- ThReO4(PO4) (I-4m2): r2SCAN meta-GGA formation energy -2.56 eV per atom
- LaSeBr (P6̄2m): DFT (PBE) formation energy -1.93 eV per atom
- Li₂Fe₅S₈ (C2): r2SCAN meta-GGA formation energy -0.73 eV per atom
- praseodymium borate (Pna2₁): DFT (PBE) formation energy -2.98 eV per atom
- CaCd(OH)₄ (Pm): r²SCAN+rVV10 formation energy -1.59 eV per atom
- Pt₂PdSi (Pnma): DFT (PBE) formation energy -0.55 eV per atom
- Lu2GeBr2 (R-3m): r²SCAN+rVV10 formation energy -1.58 eV per atom
- OsBeSi (Pnma): r2SCAN meta-GGA formation energy -0.43 eV per atom
- NbS₂Br₂ (C2/m): HSEsol formation energy -1.03 eV per atom
- ZnF2 (R-3m), no spin: r²SCAN+rVV10 formation energy -2.53 eV per atom; vs experiment: ZnF2 (P42/mnm): formation enthalpy -764 kJ/mol (298 K)
- stibioclaudetite (SbAsO₃): r²SCAN+D4 formation energy -1.38 eV per atom
- ordered Sr₀.₅Ca₀.₅Ru₂As₂ (Cmmm): r2SCAN meta-GGA formation energy -0.74 eV per atom